Computed values

formula, system, functional, remark, initial-state part of the Si 2p3/2 shift (relative to Si bonded to 3 C and Sb in gaseous Sb(SiMe3)3) [eV]
"silanol-terminated SiO₂ (α-cristobalite, (101) face) with 4.9 single ≡Si–OH sites per nm²", "Si atom (in C10H28GeO2SbSi2; bonded to 3 C and Sb; one of 2 alike) of the adsorbed product of the step O-Ge(OEt)3* + Sb(SiMe3)3 → O-Ge(OEt)2(Sb(SiMe3)2)* + SiMe3(OEt) (earlier: Ge(OEt)4 binds at O-H and loses OEt as EtOH), areal coverage of 0.61 per square nanometer", r²SCAN ΔSCF on r²SCAN+rVV10 geometries, not checked against measurements; the product may have lower forms, 1.02